- H/Si(110) (H-capped everywhere but the reacting site), band of the bend of SiH bonded to Si (mixed with the bend of SiH bonded to three Si; one mode per cell) at the reacting site after the step SiH2CH3* → SiH* + CH4(g) (at two bonded surface atoms (Si-SiH2CH3 and Si-H)), cell area 1.3 nm²: PBEsol (remark: not checked against measurements; the product may have lower forms; rough, from few k-points) in-plane IR intensity per cell (x + y) 170 km/mol
- a-SiO2 (4.1 OH/nm²), band of the O-H stretch of hydrogen-bonded OH bonded to Si (one mode per cell) at the reacting site after the step O-H* + O-HfCl3* → (O)2HfCl2* + HCl (earlier: HfCl4 binds at O-H and loses Cl as HCl), cell area 1.5 nm²: r2SCAN+rVV10 (remark: not checked against measurements; one small patch, and a learned potential made the glass; the product may have lower forms) surface-normal component of the infrared intensity per cell 0.8 km/mol